DFT results

triclinic C12H12CoN2O6V2 [#2]
functional: r2SCAN+rVV10
mean atoms-in-molecules (AIM) charge on N: -1.33 e
mean atoms-in-molecules (AIM) charge on H: 0.07 e
mean atoms-in-molecules (AIM) charge on Co: 1.44 e
mean atoms-in-molecules (AIM) charge on V: 2.25 e
mean atoms-in-molecules (AIM) charge on C: 0.17 e
mean atoms-in-molecules (AIM) charge on O: -1.02 e

perovskite KMgF3 [Pm-3m]
functional: DFT-HSE06
calculated smallest direct gap: 9.91 eV
calculated band gap in the presence of spin-orbit coupling: 9.60 eV

rhombohedral TiP2Se6 [#146]
functional: r2SCAN+rVV10
shear modulus: 13.7 GPa
Young modulus: 33.4 GPa
Poisson's ratio: 0.22
calculated density: 4.19 g/cm^3
K: 17.3 GPa
Ranganathan–Ostoja-Starzewski anisotropy index: 2.2

α-Al2S3 [P61]
functional: DFT-r2SCAN
first-neighbor distance r(Al–S): 2.23 Å

triclinic InSn2VCl8 [#2]
functional: r2SCAN+U+rVV10
magnetization: 0.073 T

orthorhombic VPd6Au5 [#65]
functional: DFT-r2SCAN
N(EF): 0.46 per eV per atom

monoclinic HfTi2NiPd3As4 [#6]
functional: DFT-r2SCAN
volume per atom: 17 A^3/atom

monoclinic WRh2Pt4 [#12]
functional: DFT-r2SCAN
distance between nearest rhodium atoms: 2.66 Å
first-neighbor distance r(Rh–Pt): 2.67 Å
first-neighbor distance r(W–Rh): 2.71 Å
distance between nearest platinum atoms: 2.72 Å

monoclinic LaBi3Mn8O20 [#6]
functional: r2SCAN+U
Bi 6p PDOS per atom integrated over occupied states: 1.2
Bi 6p-band center vs. VBM (occupied states): -4.23 eV
Mn 3d PDOS per atom integrated over occupied states: 4.8
Mn 3d-band center vs. VBM (occupied states): -3.88 eV
O 2p PDOS per atom integrated over occupied states: 5.0
O 2p-band center vs. VBM (occupied states): -3.21 eV

CsGeBrF2 [P21/m]
functional: r2SCAN+rVV10
electron effective mass m*: 0.86 m_e

monoclinic CsKAgF6 [#5]
functional: DFT-r2SCAN
electron effective mass along [10−1]: 11 m_e

triclinic Li6Ir2O7 [#2]
functional: DFT-r2SCAN
magnetic moment: 0.0 μB per atom

monoclinic Cs2Y2US6 [#12]
functional: r2SCAN+rVV10
principal component of the electric field gradient at the cesium site: -13.2 ×10²¹ V/m²
EFG asymmetry parameter η at the Cs site: 0.04
magnitude of the Cs quadrupole coupling constant: 1.10 MHz
highest-frequency Cs NQR line: 0.235 MHz
principal component of the electric field gradient at the yttrium site: 2.67 ×10²¹ V/m²
EFG asymmetry parameter η at the Y site: 0.10

monoclinic CuPuGeTe3 [#11]
functional: r2SCAN+rVV10
⟨V_Bader⟩(Cu): 14.2 Å³
⟨V_Bader⟩(Pu): 23.1 Å³
⟨V_Bader⟩(Ge): 19.1 Å³
⟨V_Bader⟩(Te): 35.8 Å³

trigonal Na4UO2(CO3)3 [#165]
functional: r2SCAN shifted to the HSE06 gap
RI at 589 nm (polarization ⊥ c): 1.71
refractive index along the c axis at 589 nm: 1.61
experiment: Na4UO2(CO3)3 (phase not stated): refractive index 1.645 (at 589 nm, middle principal value)

KTlI2 [R-3m]
functional: r2SCAN+rVV10
electron effective mass m*: 0.44 m_e